Calculations on Hf2Pd3Si4 [P-3m1, #164] (in the unit cell of Hf2Ni3Si4) with PBEsol yield a computed band gap of 0.00 eV. Calculations on Sn4C2TeSe [P-6m2, #187] with PBEsol+SOC yield a density of states within about 0.2 eV of the Fermi level of 0.401 states/eV per atom. With MGGAC, we obtain for RhSn2 [I4/mcm, #140] a density of states within about 0.2 eV of the Fermi level of 0.374 states/eV per atom. Calculations on XeC2O4F2 [C2/m, #12] with SCAN+rVV10 (remark: doubtful) yield a hole mass (harmonic mean over directions) of 3.735 m_e. Calculations on Co3Pd5 [P4/mmm, #123] with PET-OMat-S (machine-learned potential) yield a volume of 13.8 Å³/atom. Calculations on YbHg2P2 [P-3m1] with MACE-MPA-0 (machine-learned potential) yield a volume of 22.8 Å³/atom. Calculations on EuSnSeTe [I-4m2] with PBEsol yield a density of states within about 0.2 eV of the Fermi level of 1.686 states/eV per atom, a spin polarisation near the Fermi level of 95.85 % and a largest spin moment on one atom of 6.576 μB. With r²SCAN+D3(BJ), we obtain for ordered GaTe0.5S0.5 [P-3m1, #164] (+1.6% [1-100] uniaxial strain, lateral dimensions fixed) an energy relative to the unstrained cell of 1.766 meV/atom and a uniaxial stress, positive in tension of 1.485 GPa. Calculations on Sr2Au6In [Fm-3m] with HSE12 (remark: doubtful) yield a density of states within about 0.2 eV of the Fermi level of 0.171 states/eV per atom. Calculations on RuIrCo4 [C2/m, #12] with HSE03 yield a computed band gap of 0.00 eV. Calculations on layered LiCrO2 [R-3m, #166] (ferromagnetic (10-11) planes stacked antiferromagnetically) with r2SCAN yield a computed band gap of 2.65 eV. Calculations on UAs [P63/mmc, #194] with HSE06 yield a largest spin moment on one atom of 2.606 μB and an energy relative to the Pm-3m structure of 18.09 meV/atom. Experimentally, UAs (phase not stated) has an ordered moment of 2.2 μB (for U, 4.2 K, +--+ antiferromagnetic structure, neutron diffraction).